Calculated properties

intermetallic Pt$_3$Ga$_2$Sn [P2$_1$/m] by r²SCAN -> electron occupation of the 5s subshell per tin atom 1.4, normalized first moment of the occupied Sn 5s projected density of states about E$_F$ -7.77 eV, electron occupation of the 5p subshell per tin atom 2.4, normalized first moment of the occupied Sn 5p projected density of states about E$_F$ -3.82 eV
intermetallic Pd$_2$AuZn [Fm-3m] by r²SCAN -> ħω_p (intraband, unscreened) 5.74 eV, localised surface plasmon Q factor (−ε$_1$/ε$_2$) for 633 nm light 0.37, solar absorptance at zero transmittance 36 %, luminous transmittance T$_{lum}$ for a 10 nm thin film 27 %, absorptive part ε$_2$ of the interband dielectric function averaged from 800 to 2500 nm 28
C$_{28}$H$_{26}$N$_4$NiO$_{10}$ [P-1] by r2SCAN+rVV10 -> depth of the other spin channel's band edge below the valence band maximum 0.53 eV, fully spin-polarised energy range at the bottom of the conduction band 0.01 eV
Pd$_4$Cu$_3$Ge$_2$ (palladium copper germanide) [C2/m] by r²SCAN -> mean Pd Bader volume 15.7 Å³, mean Cu Bader volume 11.3 Å³, mean Ge Bader volume 13.3 Å³
intermetallic WNi$_3$Pd$_2$ [Cmmm] by r²SCAN -> ρλ figure of merit along the worst transport axis 21.6 ×10⁻¹⁶ Ω m²
intermetallic Sc$_9$MgHf$_2$ [P4/mmm] by r²SCAN -> density of states at the Fermi level 1.00 per eV per atom
Ca3Co4O9 [P1] by r2SCAN+U shifted to the HSE06 gap -> E$_{onset}$ (direct absorption, α = 1/μm) 2.98 eV, calculated absorption onset relative to the band gap 0.06 eV, E$_{onset}$ (direct absorption, α = 10/μm) 3.55 eV, direct contribution to the absorption coefficient at 589 nm 0.00 per μm, theoretical maximum power conversion efficiency of a 0.5 μm thick solar cell from direct absorption 4.8 %
Pd2Cu3Ag2 [C2/m] by r²SCAN -> electron occupation of the 4d subshell per palladium atom 9.5, normalized first moment of the occupied Pd 4d projected density of states about E$_F$ -2.60 eV, electron occupation of the 3d subshell per copper atom 9.8, normalized first moment of the occupied Cu 3d projected density of states about E$_F$ -2.45 eV, electron occupation of the 4d subshell per silver atom 9.8, normalized first moment of the occupied Ag 4d projected density of states about E$_F$ -4.81 eV
TiTaO$_4$ (titanium tantalum oxide) [P2$_1$/c] by r2SCAN+U -> energy above the convex hull 0.0 meV per atom, crystallographic density D$_x$ 7.09 g cm⁻³, heat of formation with spin-orbit effects included -3.233 eV/atom
Zr$_2$Co$_3$Si (zirconium cobalt silicide) [P6$_3$/mmc] by r²SCAN -> ħω_p (intraband, unscreened) 3.16 eV, minimum unscreened plasma energy over polarizations 2.59 eV, lowest plasmon energy 18.67 eV, localised surface plasmon Q factor (−ε$_1$/ε$_2$) for 633 nm light 0.13, solar absorptance at zero transmittance 38 %, luminous transmittance T$_{lum}$ for a 10 nm thin film 19 %
intermetallic Y$_3$TaPt$_{12}$ [P4/mmm] by r²SCAN -> incompressibility 204 GPa
Cu$_2$ZnO$_4$ (copper zinc oxide) [Fd-3m] by r²SCAN -> N$_v$ at 300 K 1.7e+20 per cm³, VB1–VB2 splitting in the spin channel of the VBM 0.00 eV, magnitude of the VBM offset between spin channels 0.36 eV